{"compound": "Ir_2 cluster supported on a MoS2 monolayer", "system": "non-reacted adsorption configuration", "method": "rev-vdW-DF2", "remark": "the same calculation in r2SCAN+rVV10 missed its lab check; rests on an intact structure that is metastable against reacting with the surface", "energy of the heaped or upright form less the flat-lying form [eV]": 0.85}
{"compound": "Au_6/θ-TaN(0001) with 1 ML NH occupying the next N sites", "system": "non-reacted adsorption configuration", "method": "PBEsol", "remark": "the same calculation in r2SCAN+rVV10 missed its lab check; a larger cell may hold a lower, longer shape; an idealized termination", "energy of the heaped or upright form less the flat-lying form [eV]": 0.03}
{"compound": "a 4-atom Rh cluster on bare α-Al2O3(0001)", "system": "unreacted with the surface", "method": "r²SCAN+rVV10", "remark": "this method missed its lab check; the flat form isn't level", "energy of the heaped or upright form less the flat-lying form [eV]": 0.32}
{"compound": "Au_5 cluster supported on a WSe2 monolayer", "system": "non-reacted adsorption configuration", "method": "r²SCAN+rVV10", "remark": "this method missed its lab check; the program warned about an electronic state; the flat form isn't level", "energy of the heaped or upright form less the flat-lying form [eV]": -0.09}
{"compound": "a 4-atom Al cluster on bare Si(100), with buckled dimers (p(2×2))", "system": "unreacted with the surface", "method": "rev-vdW-DF2", "remark": "the same calculation in r2SCAN+rVV10 missed its lab check; the flat form isn't level", "energy of the heaped or upright form less the flat-lying form [eV]": 1.17}
{"compound": "Ag_3 cluster on the clean TiN(100) surface", "system": "non-reacted adsorption configuration", "method": "PBEsol", "remark": "the same calculation in r2SCAN+rVV10 missed its lab check", "energy of the heaped or upright form less the flat-lying form [eV]": 0.41}
{"compound": "a 3-atom Cu cluster on α-cristobalite SiO2(101) with 4.9 F per nm²", "system": "unreacted with the surface", "method": "r²SCAN+rVV10", "remark": "this method missed its lab check; the flat form isn't level", "energy of the heaped or upright form less the flat-lying form [eV]": -0.13}
{"compound": "Mo_5 cluster on the clean RuAl(110) surface", "system": "non-reacted adsorption configuration", "method": "RPBE", "remark": "the same calculation in r2SCAN+rVV10 missed its lab check", "energy of the heaped or upright form less the flat-lying form [eV]": 0.46}
{"compound": "nickel cluster containing 5 atoms, supported on tantalum(110)", "system": "non-reacted adsorption configuration", "method": "RPBE", "remark": "the same calculation in r2SCAN+rVV10 missed its lab check", "energy of the heaped or upright form less the flat-lying form [eV]": 1.67}
{"compound": "a 4-atom W cluster on bare β-Si3N4(0001)", "system": "unreacted with the surface", "method": "r²SCAN+rVV10", "remark": "this method missed its lab check; the surface is metastable, as it has a lower form; the flat form isn't level", "energy of the heaped or upright form less the flat-lying form [eV]": -0.48}
{"compound": "iron cluster containing 6 atoms, supported on ruthenium(0001)", "system": "non-reacted adsorption configuration", "method": "r²SCAN+rVV10", "remark": "this method missed its lab check; its magnetic state differs between methods", "energy of the heaped or upright form less the flat-lying form [eV]": 0.81}
{"compound": "magnesium cluster containing 4 atoms, supported on copper(111)", "system": "non-reacted adsorption configuration", "method": "RPBE", "remark": "the same calculation in r2SCAN+rVV10 missed its lab check", "energy of the heaped or upright form less the flat-lying form [eV]": 0.64}
{"compound": "a 2-atom Mn cluster on monolayer h-BN", "system": "unreacted with the surface", "method": "r²SCAN+rVV10", "remark": "this method missed its lab check", "energy of the heaped or upright form less the flat-lying form [eV]": 0.68}